- alpha-Ga2O3, As_O defect, net charge +5, off-centre As in the optimised geometry, akin to an interstitial with an adjacent vacancy: r2SCAN meta-GGA As off-centering distance d_off 1.13 angstrom